Computed values

Calculations on MgSn2Br6 in P-31m with DFT (LDA) yield a formation energy of -1.22 eV atom⁻¹.
Calculations on ordered In0.5Ga0.25Al0.25Sb in P-4m2 with DFT (PBE) (remark: doubtful: it includes the strain energy of another functional's geometry) yield a formation energy of -0.12 eV atom⁻¹.
Calculations on Sb2SSeI2 in Pmn2_1 with PBE0@PBE yield a theoretical electronic band gap of 2.74 eV.
Calculations on ordered Hg0.5Mg0.25Zn0.25Se0.5Te0.5 in Pmm2 (superlattice, 2/2 stacking) with DFT (PBE) yield a formation energy of -0.47 eV atom⁻¹.
With PBE+D3(BJ), we obtain for a freestanding sheet of TiS2 (two monolayers stacked with a 180° twist, sulfur above sulfur) a density of states within about 0.2 eV of the Fermi energy of 0.142 states/eV per atom and an interlayer binding energy of the bilayer of 0.343 J/m^2.
Calculations on α-ZrSi in Pnma with WC (remark: doubtful: the average over energy may be far from the value at the Fermi level itself, and can even change the other way) yield a density of states within about 0.4 eV of the Fermi energy of 0.312 states/eV per atom.
With DFT (PBE), we obtain for NiPtFe2 in P4/mmm (superlattice, 2/2 stacking) a volume per atom of 12.7 A^3/atom.
Calculations on a freestanding sheet of BiSbSeTe2 (double layer, interlayer rotation 180°, Te at the Sb top site) with PBE+D3(BJ) (remark: doubtful) yield an IP of 4.88 eV.